First-principles data

With r²SCAN with HSE06 band edges, we obtain for a Cd/CdSe(000-1) Schottky contact (remark: this method failed a lab check: a barrier's change between two contacts on one III–V crystal; this method failed a lab check: a barrier's change between two nitrides or other such compounds on Si or Ge) an n-type SBH of 0.31 eV and a p-type SBH of 1.10 eV.
Calculations on a Dy/AlGaSb2(001) Schottky contact with r²SCAN with HSE06 band edges (remark: this method failed a lab check: a barrier's change between two contacts on one III–V crystal; this method failed a lab check: a barrier's change between two nitrides or other such compounds on Si or Ge; 4f levels left out) yield an n-type SBH of -0.01 eV and a p-type SBH of 0.85 eV.
Calculations on cubic NbC(100)/trigonal AgScSe2(10-10) with r²SCAN+rVV10 with HSE06 band edges (remark: this method failed a lab check: a barrier's change between two metals on one substrate) yield an n-type SBH of 0.92 eV and a p-type SBH of 0.43 eV.
Calculations on a Sc3CoC4/AlGaN2(0001) Schottky contact with r²SCAN with HSE06 band edges (remark: this method failed its lab check) yield an n-type SBH of 0.01 eV and a p-type SBH of 4.17 eV.
With r²SCAN with HSE06 band edges, we obtain for a CuS/β-Ga2O3(100) Schottky contact (remark: this method failed its lab check) an n-type SBH of 1.07 eV and a p-type SBH of 3.12 eV.
Calculations on a TiN/CdS(000-1) Schottky contact with r²SCAN with HSE06 band edges (remark: this method failed a lab check: a barrier's change between two contacts on one III–V crystal; this method failed a lab check: a barrier's change between two nitrides or other such compounds on Si or Ge) yield an n-type SBH of 0.28 eV and a p-type SBH of 1.89 eV.
With r²SCAN+rVV10 with HSE06 band edges, we obtain for orthorhombic W2C(010)/ferroelectric orthorhombic ZrO2(110) (remark: this method failed a lab check: a barrier's change between two metals on one substrate) an n-type SBH of 1.28 eV and a p-type SBH of 4.23 eV.
Calculations on α2-Ti3Al(10-10)/hexagonal MoTe2(0001) with r²SCAN+rVV10 with HSE06 band edges (remark: this method failed a lab check: a barrier's change between two metals on one substrate) yield an n-type SBH of 0.43 eV and a p-type SBH of 0.78 eV.
Calculations on an OsB2/3C-SiC(001) Schottky contact with r²SCAN with HSE06 band edges (remark: this method failed its lab check) yield an n-type SBH of 0.50 eV and a p-type SBH of 1.72 eV.
Calculations on R-3m Pt3Te4(0001) on P-4m2 InGaAs2(112) [zincblende (110)] with r²SCAN+rVV10 with HSE06 band edges (remark: this method failed a lab check: a barrier's change between two metals on one substrate) yield an n-type SBH of 0.11 eV and a p-type SBH of 0.45 eV.
Calculations on hexagonal Ti(10-10)/rhombohedral RbLaSe2(10-14) with r²SCAN+rVV10 with HSE06 band edges (remark: this method failed a lab check: a barrier's change between two metals on one substrate) yield an n-type SBH of 0.34 eV and a p-type SBH of 2.53 eV.
With r²SCAN with HSE06 band edges, we obtain for a C49-TiSi2/CdS(10-10) Schottky contact (remark: this method failed a lab check: a barrier's change between two contacts on one III–V crystal; this method failed a lab check: a barrier's change between two nitrides or other such compounds on Si or Ge) an n-type SBH of 0.08 eV and a p-type SBH of 2.08 eV.
Calculations on Fm-3m VN(100) on P4/nmm LaOF(001) with r²SCAN+rVV10 with HSE06 band edges (remark: this method failed a lab check: a barrier's change between two metals on one substrate) yield an n-type SBH of 2.91 eV and a p-type SBH of 3.48 eV.
Calculations on cubic ZrRu(110)/trigonal Se(10-10) with r²SCAN+rVV10 with HSE06 band edges (remark: this method failed a lab check: a barrier's change between two metals on one substrate) yield an n-type SBH of 0.88 eV and a p-type SBH of 0.69 eV.
With r²SCAN+rVV10 with HSE06 band edges, we obtain for Fe(110) on pseudobrookite-structured Ta3N5(110) an n-type SBH of 0.41 eV.
With r²SCAN+rVV10 with HSE06 band edges, we obtain for cubic LiZn(110)/tetragonal AgInSe2(110) (remark: this method failed a lab check: a barrier's change between two metals on one substrate) an n-type SBH of -0.41 eV and a p-type SBH of 1.30 eV.